Computed values

Q: What does r2SCAN give for CrN (space group I4/mmm) (-1.2% biaxial strain in the (001) plane)?
A: The magnetization M is 0.00 Bohr magnetons per atom.

Q: What does r2SCAN give for MnBiVO5 (space group P-1)?
A: The magnetization M is 0.62 Bohr magnetons per atom.

Q: What does revTPSS give for Bi2FeAlO6 (space group R3) (+2.4% biaxial strain in the (11-20) plane, other dimensions held)?
A: The magnetization M is 0.50 Bohr magnetons per atom.

Q: What does LDA give for SrMnPb2 (space group I4/mmm) (remark: not the ground state)?
A: The magnetization M is 0.82 Bohr magnetons per atom.

Q: What does LDA give for VSn2S2Se4 (space group Cm)?
A: The magnetization M is 0.09 Bohr magnetons per atom.

Q: What does LDA give for HfVS3Se (space group P3m1)?
A: The magnetization M is 0.17 Bohr magnetons per atom.

Q: What does PBE give for NiFe2 (space group Fm-3m)?
A: The magnetization M is 2.16 Bohr magnetons per atom.

Task: estimate the HSEsol result for MnTe (space group Cmc21) (-0.75% uniaxial strain along [010]).
Answer: magnetization M 0.00 Bohr magnetons per atom

Task: estimate the HSE06 result for a 2D sheet of CoBr2 (on the lattice of CoCl2).
Answer: magnetization M 1.00 Bohr magnetons per atom

Task: estimate the RPBE result for LiInCo2O4 (space group C2/m) (on the lattice of LiAgCo2O4).
Answer: magnetization M 0.75 Bohr magnetons per atom

Task: estimate the LDA+U result for ilmenite-type MnSnO3 (-3% biaxial strain in the (0001) plane).
Answer: magnetization M 0.00 Bohr magnetons per atom

Q: What does PBE+U give for Na2CoGe2O6 (space group Fdd2)?
A: The magnetization M is 0.27 Bohr magnetons per atom.